{"compound": "ThNi2Ir3", "space_group": "P6/mmm", "system": "(21-32) surface, no spin", "method": "DFT-r2SCAN", "surface energy [J/m2]": 2.39}
{"compound": "AsCu3Ga2P12Si5Zn", "space_group": "P1", "method": "DFT-r2SCAN", "net moment [μB/atom]": 0.00}
{"compound": "MoCrAl4", "space_group": "F222", "method": "DFT-r2SCAN", "energy of formation [eV/atom]": -0.19}
{"compound": "Co5Ir4", "space_group": "Cmcm", "method": "DFT-r2SCAN", "bulk modulus [GPa]": 269}
{"compound": "BeCu2GeSe4(001) surface", "space_group": "I-42m", "method": "DFT-r2SCAN", "surface energy [J/m2]": 0.48}
{"compound": "HgK2Te4Ti", "space_group": "I-42m", "method": "r²SCAN+rVV10", "bulk modulus [GPa]": 23}
{"compound": "Na3Dy4Cu24PdO32", "space_group": "Imm2", "method": "r²SCAN+U", "remark": "4f moments left out; the magnetic order is undecided", "largest atomic moment [μB]": 0.60, "magnetisation [T]": 0.02, "size of the spin polarisation at Fermi level [%]": 99, "lead of parallel spins over the best other order [meV per magnetic atom]": -55}
{"compound": "ordered ZnSe0.25S0.75", "space_group": "P-43m", "method": "DFT-HSE06", "computed band gap [eV]": 3.08}